Pr4FeSn8 in #25 was studied in DFT (r2SCAN), where its ΔH_f equals -0.60 eV atom⁻¹.

V3BO6 in Pnma was studied in r2SCAN+U, where its ΔH_f equals -2.58 eV atom⁻¹.

HT-TbTiGe (no spin) was studied in DFT (r2SCAN), where its ΔH_f equals -0.73 eV atom⁻¹.

TiVP in #62 was studied in r2SCAN+rVV10, where its ΔH_f equals -0.93 eV atom⁻¹.

Rb2SiAs2 in #72 was studied in r2SCAN+rVV10, where its ΔH_f equals -0.58 eV atom⁻¹.

Within DFT (r2SCAN), ScZr2N in #65 is found to have a ΔH_f of -0.99 eV atom⁻¹.

Within hybrid DFT (HSE06), Sm4Si2O7S3 in #141 is found to have a ΔH_f of -3.04 eV atom⁻¹.

Experiment gives Be2C (Fm-3m) a formation enthalpy of -28 kcal/mol (298 K). Be2C in Fm-3m was studied in DFT (r2SCAN), where its ΔH_f equals -0.29 eV atom⁻¹.